{"formula": "orthorhombic TaRuSi", "sg": "Pnma", "case": "(010) slab, 7.7 Å film", "xc": "r2SCAN+SOC", "remark": "doubtful: it includes the strain energy of another functional's geometry", "surface energy [J/m²]": 3.0}
{"formula": "monoclinic Li4Ba2SrCaBi4", "sg": "C2/m", "xc": "HSE", "computed band gap [eV]": 0.8}